First-principles data

alpha-NaS [#189], under uniaxial strain of +3% in the [11$\bar{2}$0] direction by PBE → electron effective mass 0.36 m_e
Ge$_{3}$SiO$_{8}$ [#71] by PBEsol → energy relative to the Cmmm order 4.853 meV/atom
Ga4Al2PAs5 [P3m1] by MACE-MPA-0 (machine-learned potential) → volume 23.2 Å³/atom
TlBiS$_{2}$ [#166] by PBE → computed smallest direct gap 0.266 eV [observed: band gap = 0.4 eV]